1. delafossite copper aluminum oxide (R-3m): r2SCAN meta-GGA orientationally averaged coefficient of linear thermal expansion αL at 300 K from fully quasiharmonic r²SCAN calculations 6.6 ppm/°C, degree of cancellation of the positive thermal expansivity contribution by negative-γ phonon modes at T = 300 K (r2SCAN meta-GGA) 0.00 %, ratio of lattice thermal conductivity to coefficient of linear thermal expansion at 300 K (r2SCAN) 9.77 MW/m [experiment: linear thermal expansion coefficient = 11.2 10⁻⁶/K (delafossite, along a, 298 to 1273 K)]
2. YAuTe2 (P-421m): r2SCAN meta-GGA ΔEf -1.03 eV/atom
3. HgTe (F-43m): r2SCAN meta-GGA ΔEf -0.20 eV/atom [experiment: formation enthalpy = -7.6 kcal/mol, or -0.165 eV/atom (298 K)]
4. Co5CdIn10 (P2/m): r2SCAN meta-GGA incompressibility 86 GPa